Computed values

tetragonal YZr₂Pd₉ [P4/mmm] | r2SCAN | permittivity at 633 nm (ε1): 32 | permittivity at 633 nm (ε2): 35
Y4MgCu3 [Pmmm] | r2SCAN | states at the Fermi level: 0.63 per eV per atom
orthorhombic RbK₅O₂Cl₂ [Amm2] | r²SCAN+rVV10 | electron mass (along b): 0.42 m_e | electron mass (along c): 0.43 m_e | electron mass (along a): 0.46 m_e
monoclinic Co₃Ni [C2/m] | r2SCAN | formation energy: 0.02 eV per atom
rhombohedral RaSrI₄ [R3̄m] | r²SCAN+rVV10 | energy above hull: 53 meV/atom | cohesive energy: 3.53 eV/atom | density: 4.95 g/cm³ | formation energy with spin-orbit coupling: -1.935 eV/atom
cubic YMgFe₄ [F4̄3m] | r2SCAN | electrons per atom (filled shells, Y 4d): 2.7 | band centre from the Fermi level (filled shells, Y 4d): -2.14 eV | electrons per atom (filled shells, Fe 3d): 6.8 | band centre from the Fermi level (filled shells, Fe 3d): -2.37 eV
CaVP2O7 [P-1] | r²SCAN+U | elastic constant (C45): -4.5 GPa | elastic constant (C46): 7.1 GPa | elastic constant (C56): -1.2 GPa
orthorhombic BaNi₂Sc₈O₁₅ [Cmc2₁] | r²SCAN+U | formation energy: -3.45 eV per atom
rhombohedral LuCd₂SbO₆ [R3] | r²SCAN + spin-orbit coupling | valence spin splitting: 26 meV | conduction spin splitting: 0.00 meV
trigonal PdAuIn₂ [P3̄m1] | r2SCAN | formation energy: -0.41 eV per atom
trigonal InGa₂F₉ [P321] | HSE06 | computed band gap: 6.91 eV
hexagonal HfIr₆Si₄ [P6̄m2] | r2SCAN | elastic constant (C11): 427 GPa | elastic constant (C12): 189 GPa | elastic constant (C13): 210 GPa | elastic constant (C33): 412 GPa | elastic constant (C44): 95.6 GPa